r²SCAN+rVV10 gives C14H18Cl3NO2S (P21, #4) a formation energy of -0.19 eV per atom.
r2SCAN gives TlPb2Ta3O10 (P4/mmm, #123) a formation energy of -2.46 eV per atom.
r²SCAN+U predicts that Ac2MnFeO6 (Cmmm, #65) has a formation energy of -2.90 eV per atom.
r²SCAN+rVV10 predicts that TlBi2Br7 (P-1, #2) has a formation energy of -0.84 eV per atom.
r2SCAN predicts that HfAu3 (Pmmn, #59) has a formation energy of -0.51 eV per atom.
r2SCAN predicts that V6FeSi (Pm-3, #200) has a formation energy of -0.28 eV per atom.
r²SCAN+U gives RaWF6 (C2/m) a formation energy of -3.32 eV per atom.
r2SCAN predicts that RhPtSn4 (P4/mmm, #123) has a formation energy of -0.43 eV per atom.
r2SCAN gives BiGaV2O8 (P-3m1, #164) a formation energy of -2.15 eV per atom.
r2SCAN predicts that Ca2Zn6Ge3 (P-62m, #189) has a formation energy of -0.37 eV per atom.
r2SCAN predicts that LaAuGa (C2/m) has a formation energy of -0.86 eV per atom.
r²SCAN+rVV10 gives C12H22N4O10 (P-1, #2) a formation energy of -0.56 eV per atom.
r2SCAN gives Ti8CoNi3 (P4/mmm, #123) a formation energy of -0.27 eV per atom.
r2SCAN predicts that ZrPdAuAl (P63mc, #186) has a formation energy of -0.76 eV per atom.
r²SCAN+rVV10 predicts that CdSn2O2BrCl (Cm, #8) has a formation energy of -1.31 eV per atom.
r²SCAN+rVV10 gives C12H12Br4N2O4 (C2/c, #15) a formation energy of -0.23 eV per atom.
r2SCAN predicts that Li2ZnSnO4 (Pc) has a formation energy of -1.89 eV per atom.
r²SCAN+U predicts that Li2VO(P2O7) (P21/c, #14) has a formation energy of -2.54 eV per atom.
r2SCAN gives BaPt6Si4 (P1, #1) a formation energy of -0.79 eV per atom.
r²SCAN+U gives manganic carbonate (P1, #1) a formation energy of -1.61 eV per atom.
r2SCAN predicts that La2Fe5B4 (C2/m, #12) has a formation energy of -0.18 eV per atom.
r2SCAN predicts that BaMg10Al2 (Fmmm, #69) has a formation energy of -0.07 eV per atom.
r2SCAN predicts that zirconium titanate (P21/c, #14) has a formation energy of -3.47 eV per atom. In the lab, ZrTiO4 (Pbcn) shows a formation enthalpy of -2024.1 kJ/mol (298 K).
r2SCAN gives YPd2Ga (P63/mmc, #194) a formation energy of -0.92 eV per atom.
r²SCAN+rVV10 predicts that AgCdSb (F-43m, #216) has a formation energy of 0.01 eV per atom.
r2SCAN gives BiAuO3 (Pbcm, #57) a formation energy of -0.76 eV per atom.
r²SCAN+U gives Cs3Rb2PuF9 (P-3m1, #164) a formation energy of -3.24 eV per atom.
r²SCAN+rVV10 gives RbAg7Br12 (Im-3, #204) a formation energy of -0.53 eV per atom.
r2SCAN gives Hf4PS5 (C2/m, #12) a formation energy of -1.68 eV per atom.
r²SCAN+U predicts that NH4VP2O7 (P21/c) has a formation energy of -1.88 eV per atom.
r2SCAN gives La4Al2O9 (P21/c, #14) a formation energy of -3.62 eV per atom.
r2SCAN gives Li2Cu2TiS4 (I-42m, #121) a formation energy of -1.16 eV per atom.